DFT results

Task: estimate the DFT-PBEsol result for L12 Co3Pt (at 5 GPa).
Answer: density of states within about 0.2 eV of the Fermi energy 1.214 states/eV per atom, mean magnitude of the group velocity on the Fermi surface 3.328 10⁵ m/s, spin polarisation near the Fermi level -59.88 % and maximum spin magnetic moment on a single atom 1.702 μ_B

Q: What does PBE+U give for monoclinic Cs2Fe4GeO9 in C2?
A: The a is 9.614 Å, the lattice parameter b is 13.61 Å, the lattice constant c is 6.088 Å and the conventional unit-cell parameter β is 122.5 °.

In experiments on GaAs (F-43m), the shear modulus is 47 GPa (polycrystal, 298 K) and the Young's modulus is 117 GPa.
Q: What does GFN1-xTB (tight binding) give for 2H-GaAs?
A: The Hill-averaged shear modulus GH is 28.40 GPa, the isotropic Young's modulus in the Voigt–Reuss–Hill (VRH) scheme is 72.52 GPa, the elastic stiffness c11 is 95.50 GPa, the elastic stiffness c12 is 36.29 GPa, the elastic stiffness c13 is 26.42 GPa and the elastic stiffness c33 is 118.2 GPa.

Task: estimate the DFT-PBEsol result for rhombohedral HgB2TiO6 in R-3 (+0.75% biaxial strain in the (0001) plane).
Answer: out-of-plane strain normal to (0001) -1.024 %

Task: estimate the MEAM (force field) result for tetragonal intermetallic CoAl3 in P4/mmm (+0.8% biaxial strain in the (001) plane) (remark: without LO-TO splitting).
Answer: top zone-centre optical mode 339 cm^-1

Q: What does DFT-PBEsol give for orthorhombic AuInZr2O6 (gold indium zirconium oxide) in Pmm2?
A: The ΔHf is -2.19 eV per atom.

Task: estimate the DFT-PBEsol result for orthorhombic Pb2HfTiO6 (lead hafnium titanium oxide) in Pmm2.
Answer: minimum optical phonon frequency ω_min at the Γ point (imaginary modes negative) -45.44 cm^-1, direction-averaged optical dielectric constant 6.581 and long-wavelength index of refraction (isotropic average) 2.565

Q: What does DFT-PBEsol give for KScHf2O6 in P4/mmm?
A: The hole eff. mass (directional harmonic avg.) is 1.187 m_0.

Q: What does DFT (LDA) give for SrTi2ZrO6 in P4/mmm (remark: doubtful: it includes the strain energy of another functional's geometry)?
A: The ΔHf is -3.23 eV per atom.

Q: What does DFT-r2SCAN give for orthorhombic HfWV2O8 (hafnium tungsten vanadium oxide) in Cmmm (no spin)?
A: The calculated bandgap is 0.00 eV.

Q: What does DFT-PBE give for tetragonal HfO2 (hafnium oxide) in P4_2/nmc (+3% biaxial strain in the (001) plane)?
A: The strain energy is 33.77 meV per atom and the average in-plane stress (tensile positive) is 15.45 GPa.

Task: estimate the HSE06@PBE result for trigonal HfSi3O8 in P3m1.
Answer: calculated bandgap 6.17 eV